Task: estimate the PET-MAD-S 1.6 (machine-learned potential) result for F6LiRbZr [P312, no. 149].
Answer: atomic volume 17.1 Å^3/atom

Task: estimate the r2SCAN+D3(BJ) result for CO14 [R-3m].
Answer: effective mass of electrons 1.72 m0